At the r2SCAN level, monoclinic Sc$_{2}$Cu$_{4}$Dy$_{2}$K$_{2}$S$_{9}$ in #12 (remark: 4f levels left out) shows a calculated band-gap energy of 0.9 eV.

At the r2SCAN level, cubic Al$_{8}$Co$_{4}$Zr$_{3}$ in #225 shows a calculated band-gap energy of 0.0 eV.

At the r2SCAN level, La3Pd3O11 in Pn-3 shows a calculated band-gap energy of 0.0 eV.

According to r2SCAN, KTl3Zn2B4O10 in P-1 has a calculated band-gap energy of 3.3 eV.

At the r2SCAN level, monoclinic LaB$_{3}$O$_{6}$ (lanthanum metaborate) in #15 shows a calculated band-gap energy of 5.4 eV.

At the HSE06 level, monoclinic W$_{7}$HgF$_{48}$ in #6 shows a calculated band-gap energy of 3.6 eV.

According to r2SCAN+rVV10, tetragonal AgBaPoF in #129 has a calculated band-gap energy of 1.4 eV.

At the HSE06 level, Si8C6O7 in P-31m shows a calculated band-gap energy of 3.1 eV.

According to HSE06, triclinic KV$_{2}$Mo$_{2}$O$_{12}$As in #2 has a calculated band-gap energy of 2.8 eV.

At the r2SCANh level, rhombohedral Al$_{2}$PbSr$_{2}$O$_{3}$ in #155 shows a calculated band-gap energy of 2.0 eV.

At the HSE06 level, monoclinic Sc$_{3}$BiS$_{6}$ in #11 shows a calculated band-gap energy of 2.4 eV.

According to r2SCAN+rVV10, KDyTe2 in R-3m (remark: 4f levels left out) has a calculated band-gap energy of 1.6 eV.

At the r2SCAN+rVV10 level, rhombohedral Hg$_{2}$K$_{12}$AsTe$_{5}$ in #166 shows a calculated band-gap energy of 1.1 eV.

According to HSE06, SiS2 in I-42d has a calculated band-gap energy of 4.0 eV.

At the r2SCAN+D4 level, tetragonal Hf$_{8}$Te$_{7}$ in #107 shows a calculated band-gap energy of 0.0 eV.

At the r2SCAN level, Y2Co3Ni in R-3m shows a calculated band-gap energy of 0.0 eV.